First-principles data

According to r2SCAN+rVV10, the reaction Mo(C6H6)2 → C12H11Mo* + H* (by C-H scission) at a full inhibitor layer of acetic acid (bound by AcOH → C2H3O* + O* + ½ H2; 3.9 per nm²) on clean (110) facet of Mo (1.54 nm² cell) has an atoms-in-molecules (AIM) charge of the reacting Mo atom at the transition state of 0.54 e, an atoms-in-molecules (AIM) charge of the reacting C atom at the transition state of -0.38 e and an atoms-in-molecules (AIM) charge of the reacting H atom at the transition state of -0.18 e. At the r2SCAN+rVV10 level, the reaction MoOF4 → MoOF3* + F* on clean (111) facet of Cu (0.88 nm² cell) (remark: the saddle may be that of another motion) shows an atoms-in-molecules (AIM) charge of the reacting Mo atom at the transition state of 2.29 e and an atoms-in-molecules (AIM) charge of the reacting F atom at the transition state of -0.70 e. At the r2SCAN+rVV10 level, the reaction O-MoCl4* + H2O → O-MoCl3(OH)* + HCl (co-reactant's ligand exchange; following O-H* + MoCl5 → O-MoCl4* + HCl; the grafted Mo is bonded to one O of the surface) on hydroxylated α-cristobalite SiO₂(101) with 4.9 single silanols per nm² (1.63 nm² cell) shows a Bader partial charge of the reacting molybdenum atom at the transition state of 2.33 e and a Bader partial charge of the reacting chlorine atom at the transition state of -0.51 e. At the r2SCAN+rVV10 level, the reaction MoCl5 → MoCl4* + Cl* at a full inhibitor layer of 1-hexene (bound by BuCHCH2 → C6H11* + ½ H2; 3.4 per nm²), less one molecule per cell, on clean (110) facet of W (1.48 nm² cell) (remark: an unconfirmed saddle; the inhibitors move aside, over an unknown barrier) shows an atoms-in-molecules (AIM) charge of the reacting Mo atom at the transition state of 1.13 e and an atoms-in-molecules (AIM) charge of the reacting Cl atom at the transition state of -0.63 e. At the r2SCAN+rVV10 level, the reaction O-H* + MoCl5 → O-MoCl4* + HCl at a full inhibitor layer of bis(dimethylamino)dimethylsilane (bound by SiMe2(NMe2)2 + H* → SiC4H12N* + C2H7N; 1.7 per nm²), less one molecule per cell, on a-HfO₂ slab with 6.7 surface OH per nm² (1.19 nm² cell) (remark: an unconfirmed saddle; one patch of a glass that a learned potential made) shows an atoms-in-molecules (AIM) charge of the reacting Mo atom at the transition state of 2.21 e. According to r2SCAN+rVV10, the ligand transfer O* + SO2Cl2 → O-SO2Cl* + Cl*, which hands Cl to a top Mo atom (originally bonded to 6 O) on clean (010)-oriented α-MoO₃ slab (1.29 nm² cell) (remark: the slab may be too thin) has an atomic charge of the reacting Mo atom at the transition state from Bader analysis of 2.77 e, an atomic charge of the reacting O atom at the transition state from Bader analysis of -0.83 e, an atomic charge of the reacting S atom at the transition state from Bader analysis of 2.98 e and an atomic charge of the reacting Cl atom at the transition state from Bader analysis of -0.39 e. At the r2SCAN+rVV10 level, the reaction MoF6 → MoF5* + F* (dissociative adsorption) on pristine TiN(100) surface (1.16 nm² cell) (remark: a structure isn't fully relaxed; its electronic state is in doubt) shows a Bader partial charge of the reacting molybdenum atom at the transition state of 2.20 e and a Bader partial charge of the reacting fluorine atom at the transition state of -0.71 e. At the r2SCAN+rVV10 level, the reaction MoO2Cl2 → MoO2Cl* + Cl* at a full inhibitor layer of (dimethylamino)trimethylsilane (bound by SiMe3(NMe2) → SiC5H14N* + ½ H2; 1.8 per nm²), less one molecule per cell, on clean (111) facet of Pt (1.67 nm² cell) (remark: an unconfirmed saddle) shows an atoms-in-molecules (AIM) charge of the reacting Mo atom at the transition state of 2.26 e and an atoms-in-molecules (AIM) charge of the reacting Cl atom at the transition state of -0.43 e.